Simulation summary

Task: estimate the r2SCAN on r2SCAN+rVV10 geometries result for the reaction Hf-O + H2S → Hf-SH + H-O of one molecule with one Hf-O bond in a-HfO$_2$ (for the bond with the lowest-lying transition state identified) (remark: barely checked against measurements; a learned potential made the glass; probably about 0.2 eV too low, to judge by coupled cluster on molecules; the search is unsure in glasses with a metal; the molecule may have easier ways to react; the attacked bond doesn't fully break; a higher saddle may lie on the way).
Answer: activation barrier (from the molecule's lowest state beside the bond) 0.87 eV

Q: What does RPBE//r2SCAN+rVV10 give for the reaction AlCl3(g) → AlCl2* + Cl* (dissociative adsorption; the two halves go to the two atoms of one dimer) at whichever two nearby dimer atoms give the lowest path (bare Ge and bare Ge) on clean Ge(001)-2×1 (2.56 nm² cell) (remark: not checked against measurements)?
A: The adsorption energy before reaction (negative if bound) is -0.88 eV, the reaction energy (from the separated reactants to the product) is -0.32 eV and the reaction energy (from the separated reactants to the product, at the best site found) is -0.46 eV.

Q: What does r2SCAN+rVV10 give for a vacuum-separated ZrO$_2$ (111) slab containing 5 cation planes and constructed from the non-centrosymmetric orthorhombic structure (space group Pca2_1) (P ∥ c, 4 × (O → 2 F) per face, 46 Å² cell) (remark: not checked against measurements; includes the effect of the field from its faces' net charge)?
A: The excess energy per surface area (mean of both faces, relative to the crystal and free HF and H2O at 0 K) is -1.045 J/m² and the energy relative to the bulk monoclinic (P21/c) phase and free HF and H2O at 0 K is -263.7 meV per cation.

Task: estimate the optB88-vdW on rev-vdW-DF2 geometries result for an ordered monolayer of the phosphonic acid C12H11O3P (R-PO(OH)2 → RPO3H* + H*, R = biphenyl-4-yl, H* on a surface anion) on pristine AlN(10$\bar{1}$0) (remark: not checked against measurements; a small difference, which magnifies errors; at one density or more, protons moved, so the layer isn't quite the equation's product; at one density or more, the molecules pull a cation off the surface, and may etch it).
Answer: reaction energy per added molecule (on going from 3.24 to 4.32 per nm², negative if favourable) -3.6 eV